Calculations on Mn₂LaGe₂ (No. 139) with r2SCAN meta-GGA yield a La 5d PDOS per atom integrated over occupied states of 2.2, a barycentre of the filled part of the La 5d band referenced to the Fermi energy of -2.69 eV, a La 4f PDOS per atom integrated over occupied states of 0.2, a barycentre of the filled part of the La 4f band referenced to the Fermi energy of -1.73 eV, a Mn 3d PDOS per atom integrated over occupied states of 5.6 and a barycentre of the filled part of the Mn 3d band referenced to the Fermi energy of -3.22 eV.